DFT results

[r2SCAN ΔSCF on r2SCAN+rVV10 geometries] ZnO(0001) (wurtzite, hydroxylated, 5.6 bridging OH/nm²), surface O atom (bonded to H and Zn, and to Si of the adsorbate; donating an H bond to O; 0.5 Å above the adsorbate-free surface's top heavy atom) beside reacted SiH2I2 (split into SiH2 (on O) and 2 × I (on Zn)), coverage = 0.92/nm2 (remark: its lab check passed, but had no case like this; the slab has an unscreened polarization field; other products may be lower): final-state relaxation term in BE(O 1s) − BE(substrate O 1s) = 1.33 eV